Computed values

When Ag$_3$SCl (space group #160) is calculated with r²SCAN+rVV10, the volume is 23 Å³/atom.

When Mg2Os(CN)6 (space group P-31m) is calculated with r²SCAN+rVV10 (remark: without LO-TO splitting), the highest zone-center phonon frequency is 2191 cm-1.

We ran r²SCAN+rVV10 on Pd2SbTe (space group P-6m2) and found that its net magnetic moment is 0.0 μB/atom.

We ran r²SCAN+rVV10 on the lanthanum bismuth telluride LaBiTe (space group #129) and found that its net magnetic moment is 0.0 μB/atom.

When Rb$_2$(N$_3$)Br (space group #140) is calculated with r2SCAN, the net magnetic moment is 0.0 μB/atom.

When Li3FeMoO5 (lithium iron molybdenum oxide) (space group P-1) is calculated with derived from harmonic phonons (r²SCAN+U, with PBEsol+U's Born charges), the harmonic heat capacity per volume at 298 K by r2SCAN+U is 3.46 MJ/(m³·K).

We ran HSE06 on Rb$_2$TeI$_2$Cl$_4$ (space group #139) and found that its calculated least direct gap is 2.66 eV.

When ordered Ge$_{0.25}$Si$_{0.75}$ (space group #122) (temperature: 300) is calculated with Boltzmann equation in PBEsol, the mean lattice thermal conductivity in PBEsol at 300 K is 57.9 W/(m K). When Ge0.25Si0.75 (alloy, amorphous) is measured, the thermal conductivity is 0.76 W/(m K) (film, differential 3-omega).

When the mercury tin sulfide Hg$_2$SnS$_4$ (space group #82) is calculated with HSE06, the calculated least direct gap is 1.67 eV.

We ran r2SCAN on KAlF4 (space group P4/mbm) and found that its density is 3.03 g/cm³, its energy above competing phases is -4 meV/atom and its cohesive energy is 4.97 eV/atom.

When Y2O2S (space group P63/mmc) is calculated with r2SCAN, the formation energy is -3.5 eV/atom.

We ran HSE06 on the thallium samarium selenide TlSmSe$_2$ (space group #166) (remark: 4f levels left out) and found that its calculated band gap is 1.7 eV.

We ran PBEsol on HfZr3 (space group Pm-3m) and found that its logarithmic mean energy of the phonons that couple is 11.4 meV, its London penetration depth without defects is 45 nm, its coherence length without defects is 25 nm, its spread of the superconducting gap over the Fermi surface is 10 % and its product of λ and the phonons' mean square energy is 214 meV².

We ran r²SCAN+rVV10 on Cs$_3$H(SH)$_2$ (space group #85) and found that its formation energy is -0.8 eV/atom.

We ran r²SCAN+rVV10 on the uranium vanadium oxide UV$_2$O$_8$ (space group #12) (spin-restricted) and found that its calculated least direct gap is 1.59 eV.

When GdIrH6 (space group F-43m) is calculated with r2SCAN, the formation energy is -0.6 eV/atom.